First-principles data

formula & system & functional & remark & d$_{short}$(Si-O) of the reacting pairs at the TS [Å] & TS Si···O distance, longer reacting contact [Å] & Mo–O distance between the reacting atoms in the transition state [Å] \\
\hline
a-Ta$_2$O$_5$ with a surface OH coverage of 4.7 per nm² & reaction O-[C5H13O2Si]* + MoO2Cl2 → O-MoOCl2(O[C5H13O2Si])* at a full inhibitor layer of trimethoxy(propyl)silane (bound by Si(nPr)(OMe)3 + H* → SiC5H13O2* + CH4O; 1.6 per nm²), simulation cell cross-section 1.27 nm² & r2SCAN+rVV10 & one patch of a glass that a learned potential made; the slab has a lower form & 1.73 & 2.07 & 1.98 \\
m-ZrO$_2$($\bar{1}$11) hydroxylated with 4.5 bridging OH nm⁻² & reaction O-[C4H12NSi]* + MoO2Cl2 → O-MoOCl2(O[C4H12NSi])* at a full inhibitor layer of bis(dimethylamino)dimethylsilane (bound by SiMe2(NMe2)2 + H* → SiC4H12N* + C2H7N; 2.3 per nm²), less one molecule per cell,, simulation cell cross-section 1.33 nm² & r2SCAN+rVV10 & - & 1.77 & 2.00 & 2.01 \\
a-SiO$_2$ with a surface OH coverage of 4.1 per nm² & reaction O-[C4H12NSi]* + MoOCl4 → O-MoCl4(O[C4H12NSi])* at a full inhibitor layer of bis(dimethylamino)dimethylsilane (bound by SiMe2(NMe2)2 + H* → SiC4H12N* + C2H7N; 2.1 per nm²), less one molecule per cell,, simulation cell cross-section 1.45 nm² & r2SCAN+rVV10 & one patch of a glass that a learned potential made; the reference layer relaxed to a lower form; the slab has a lower form & 1.85 & 2.03 & 2.37 \\
a-TiO$_2$ with a surface OH coverage of 4.1 per nm² & reaction O-[C4H12NSi]* + MoO2Cl2 → O-MoOCl2(O[C4H12NSi])* at a full inhibitor layer of bis(dimethylamino)dimethylsilane (bound by SiMe2(NMe2)2 + H* → SiC4H12N* + C2H7N; 2.0 per nm²), less one molecule per cell,, simulation cell cross-section 1.46 nm² & r2SCAN+rVV10 & one patch of a glass that a learned potential made & 1.80 & 2.01 & 2.03 \\